Simulation summary

* In dangling bond (backed by two As and one O) with added OH near the interface of Al2O3 on In-terminated InAs(001), depth 0.5 Å in InAs from interface 2, between its lower cation-terminated (001) face and Al2O3: r2SCAN meta-GGA (remark: one site in one model; the passivant also bonds to other atoms; this method missed its lab check) relaxed O-H bond length, charge 0 0.990 Å, harmonic ν(O-H) at charge state 0 3228 cm^-1, anharmonic O–H stretching frequency, charge state 0 2879 cm^-1, harmonic ν(O-D) at q = 0 2350 cm^-1, O-D stretch frequency including anharmonicity, defect charge 0 2169 cm^-1
* Si(OH)3–GeH3 + H2O (aqueous Si–Ge cleavage assisted by NH3, SiGe cluster model), with 3 extra explicit water molecules and 1 M etchant, via an associative route: ωB97M-V/C-PCM//B3LYP-D4 (remark: this method missed its lab check) G_rel of the reactant complex (RC) at 25 °C, with the infinitely separated reactants set to zero 19.1 kJ/mol, activation free energy from the separated reactants to the first transition state (Si–O bond formation) at 25 °C 58.5 kJ/mol, ΔG for forming the first intermediate, an adduct, from the separate reactants at 25 °C 53.2 kJ/mol, relative free energy at 25 °C of the adduct formed as the second intermediate, with the sum of the isolated reactants set to zero 45.4 kJ/mol, relative free energy ΔG of the bond-cleaved intermediate Int3 bearing a new group on the centre at 25 °C (separated reactants taken as zero) -3.3 kJ/mol, relative Gibbs energy of TS4 (hydrogen transfer, 25 °C, separated reactants taken as zero) 9.5 kJ/mol
* zinc telluride, hydrogen–hydrogen complex (H_i–H_i), q = 0 e, slightly distorted from D2d (4̄2m): r2SCAN meta-GGA length of the defect's H-H bond from a single-k-point calculation in a supercell of 64 sites 0.746 Å, net spin magnetic moment 0 μB
* interstitial In near the interface of amorphous Al2O3 on amorphous InGaZn4O7, 4.5 Å into the amorphous Al2O3 from interface 2, bonded to 6 O at charge +3, bonded to 1 Al + 1 O at charge +1: HSE06 hybrid DFT (remark: one site in one model) net spin polarization N↑ − N↓ in charge state +1 0.00 μB, shortest interatomic distance from the In atom to a bonded neighbour, O, charge state +1 2.300 Å, IAO-based partial atomic charge on In at total charge +1 0.66 e
* alpha-quartz SiO2(10-10) carrying 7.6 vicinal silanols per square nanometre, band of the antisymmetric C-H stretch of CH3 bonded to Si (6 modes per cell) at the reacting site after the step O-H* + SiMe3(NMe2) → O-SiMe3* + HNMe2, cell area 1.3 nm²: rev-vdW-DF2 (remark: such values missed their lab check in r2SCAN+rVV10; the product may have lower forms) ω_harm (intensity-weighted mean) 3015 cm^-1
* the gas-phase dissociative ionization e⁻ + NbCl4(NHtBu) → NbCl3(NHtBu) + Cl⁺ + 2 e⁻: r2SCAN-D4//ωB97X-D3(BJ) (remark: not checked against measurements) 0 K thermochemical threshold energy 16.18 eV
* hexagonal titanium diboride (P6/mmm), vacancy-mediated migration of rhenium, Ti-substitutional, in a pair with V_Ti, rich limits at Δμi = 0 or zero vacancy formation energy, whichever is reached first, without other compounds: optB86b-vdW on r2SCAN geometries (remark: the same calculation in r2SCAN missed its lab check; may not be converged with the cell's size; diffusion in real samples may be far faster) activation energy for diffusion including vacancy formation in the titanium-rich limit 11.41 eV, activation energy for diffusion including vacancy formation in the boron-rich limit 8.12 eV
* amorphous ternary oxide containing gallium and zinc in a mole ratio of 5 to 1, O atom (bonded to 4 Ga; 2.76 Å from the defect) at interstitial H (charge +1; as a hydroxyl; nearest metals Ga at 2.3 Å, Ga at 2.4 Å, Ga at 2.5 Å, Ga at 2.6 Å and Ga at 3.4 Å): r2SCAN meta-GGA (remark: not checked against measurements; a learned potential made the glass; includes a lasting rearrangement of the glass; without the cell's charged background, about 0.2 eV higher per unit of positive charge; with the core hole its sign may differ) initial-state chemical shift of the O 1s binding energy from its mean in the defect-free film 0.41 eV, initial-state oxygen 1s core-electron binding energy minus that of the same atom without the defect 0.45 eV
* 6-atom nickel cluster on the (111) surface of platinum, most stable cluster geometry obtained, surface reaction not included: RPBE (remark: the same calculation in r2SCAN+rVV10 missed its lab check) average adatom–adatom binding energy per atom of the cluster, isolated-adatom reference (positive = attractive) 0.28 eV, binding energy of one atom to the rest of the adsorbed cluster, relative to an isolated adatom (positive if bound) 0.46 eV, formation energy per metal atom (reference: bulk metal) 0.46 eV, average energy per atom needed to remove all atoms of the cluster from the surface to vacuum as free atoms 3.67 eV, fragmentation energy, N → 4 + 2 atoms, both fragments adsorbed 0.87 eV, fragmentation energy, N → 3 + 3 atoms, both fragments adsorbed 0.71 eV
* threefold-coordinated Si with two Si and one O neighbours and a dangling bond, near the SiO2/Si(001) interface (model 3), 0.7 Å into the Si from interface 2, total charge -1, reaction: Si-H + H in a bond of the channel → bare Si + H2: r2SCAN meta-GGA (remark: one path at one site in one model; the bonds that change differ from those named; more than one step, with one saddle converged; the same calculation in HSE06 missed its lab check) forward barrier height 1.00 eV
* Ga solute at the Σ13 (431)/[-111] symmetrical tilt grain boundary of bcc Mo, replacing the least crowded molybdenum atom, one solute atom for every 1.01 nm²: r2SCAN meta-GGA (remark: this method missed its lab check) segregation energy relative to a substitutional site in bulk Mo (negative = favorable segregation) -0.09 eV
* aqueous-phase oxidation of Si(OH)2-Si at its Si-Si bond (edge site, H-passivated Si10 cluster, (100) model) by H2O2 with HCl, extra explicit H2O: 3, etchant: 1 M and preassociated, oxidation: multistep: r2SCAN-D4/SMD//B3LYP-D4 (remark: this method missed its lab check; the change with temperature is unreliable) log10(k_Eyring/s⁻¹) per bond at 80 °C with 1 mol/L pre-associated etchant 2.8